Simulation summary

- LiMnO4 (space group Cmcm, orthorhombic): r²SCAN specific isochoric heat capacity cv at T = 298 K 0.849 J/(g K)
- Tl3AsSe3 (space group R3m): r2SCAN+rVV10 specific isochoric heat capacity cv at T = 298 K 0.184 J/(g K)
- double perovskite Sr2CaTeO6: r²SCAN specific isochoric heat capacity cv at T = 298 K 0.449 J/(g K)
- InF2 (space group C2/m, monoclinic): r²SCAN specific isochoric heat capacity cv at T = 298 K 0.435 J/(g K)
- phase Egg (AlSiO3(OH)): r²SCAN specific isochoric heat capacity cv at T = 298 K 0.775 J/(g K)
- AgCuS (space group Cmcm, orthorhombic): r²SCAN specific isochoric heat capacity cv at T = 298 K 0.345 J/(g K)
- AgCu4F7 (space group Imm2, orthorhombic): r²SCAN specific isochoric heat capacity cv at T = 298 K 0.533 J/(g K)
- PtP2O6 (space group Pmna, orthorhombic): r²SCAN specific isochoric heat capacity cv at T = 298 K 0.392 J/(g K)
- YAg2F5 (space group Pnma, orthorhombic): r²SCAN specific isochoric heat capacity cv at T = 298 K 0.453 J/(g K)
- BaV(SO4)2 (space group R-3): r2SCAN+U specific isochoric heat capacity cv at T = 298 K 0.518 J/(g K)
- ScVO3 (space group R-3): r2SCAN+U specific isochoric heat capacity cv at T = 298 K 0.662 J/(g K)
- LaZn2PN4 (space group I-42m, tetragonal): r²SCAN specific isochoric heat capacity cv at T = 298 K 0.403 J/(g K)
- Na(CH4ON2)Cl·H2O (space group C2, monoclinic): r2SCAN+rVV10 specific isochoric heat capacity cv at T = 298 K 1.22 J/(g K)
- CaNiCoF6 (space group P42nm): r2SCAN+U specific isochoric heat capacity cv at T = 298 K 0.709 J/(g K)
- LiHoS2 (space group R-3m, rhombohedral): r²SCAN specific isochoric heat capacity cv at T = 298 K 0.391 J/(g K)
- Mn2VO5 (space group C2/c, monoclinic): r2SCAN+U specific isochoric heat capacity cv at T = 298 K 0.629 J/(g K)